Computed values

With RPBE on r2SCAN geometries, we obtain for an extra K atom in amorphous Cu50Ta50 (relaxed from the largest voids, mean over sites) (remark: the same calculation in r2SCAN missed its lab check; a learned potential made the glass; single hops understate the barrier to diffusion) a lowest single-hop migration barrier of 1.32 eV.
With RPBE//rev-vdW-DF2, we obtain for SiClI2 on Si-terminated Mo5Si3(110) (remark: the same calculation in rev-vdW-DF2 missed its lab check) a formation energy w.r.t. HCl(g) + SiH4(g) + HI(g) + H2(g) of -1.94 eV.
With PBEsol ΔSCF on r2SCAN+rVV10 geometries, we obtain for a Cl atom (in Cl4W; bonded to W) of the adsorbed product of the step WCl5 → WCl4* + Cl* on bare Ir(111) (coverage 0.98 per nm²) (remark: not checked against measurements; the product may have lower forms) a ΔBE(Cl 2p3/2) vs. Cl bonded to H in HCl(g) (adsorbate-free surface work function Φ added) of -3.45 eV.
With HSE06, we obtain for W replacing Si near the interface of Si4O5N2 on Si(001) (1.4 Å into the amorphous Si4O5N2 from interface 2, at a site bonded to 1 N + 3 O) (remark: one site in one model) a M_tot (spin) for charge state +2 of 0.00 Bohr magnetons, a d_min of the W atom (bond to O, q = +2) of 1.755 Å and an atomic charge of W in the intrinsic atomic orbital basis, charge state +2 of 1.66 e.
Calculations on the complex formed by a Mo-on-W substitution and a C-on-S substitution in 2H-tungsten disulfide (space group P6_3/mmc, #194) (2H polytype, at the measured lattice, charge 0, Cs symmetry, local vibrational mode: the 2nd highest of 5) with RPBE yield a harmonic wavenumber of 633 cm^-1.
With r2SCAN, we obtain for defect complex of an oxygen vacancy and an added hydrogen atom near the a-HfO2/a-Al2O3 heterointerface (1.9 Å into the amorphous Al2O3 from interface 1) (remark: one site in one model; not checked against measurements) a dissociation energy for release of a free H atom, defect charge q = +1 in both initial and final states of 3.95 eV and a binding energy of H relative to a free H atom (positive if bound), Fermi level at the CBM of amorphous HfO2 of 2.30 eV.
With r2SCAN, we obtain for an In atom (bonded to 5 O and 1 H; to 6 O without the defect; 1.97 Å from the defect) at interstitial H (charge -1; as H on metal; nearest metals In at 1.9 Å, In at 2.0 Å, In at 2.2 Å, In at 3.0 Å and Zn at 3.3 Å) in amorphous In-Zn mixed oxide with a molar In-to-Zn ratio of 2:1 (remark: not checked against measurements; a learned potential made the glass; usually not the lowest form at this charge; includes a lasting rearrangement of the glass; without the cell's charged background, about 0.2 eV higher per unit of positive charge; with the core hole its sign may differ) an In 1s binding energy shift in the initial-state approximation, relative to the In mean in the pristine film of 0.13 eV and an In 1s BE shift (initial state only, same atom, defective minus pristine) of 0.29 eV.
With HSE06, we obtain for N_O near the a-HfO2/a-InGaZn4O7 interface (0.2 Å into the amorphous InGaZn4O7 from interface 2, at a site bonded to 2 Hf + 1 Zn) (remark: one site in one model) a M_tot (spin) for charge state +1 of 0.00 Bohr magnetons, a d_min of the N atom (bond to O, q = +1) of 1.488 Å and an atomic charge of N in the intrinsic atomic orbital basis, charge state +1 of -0.76 e.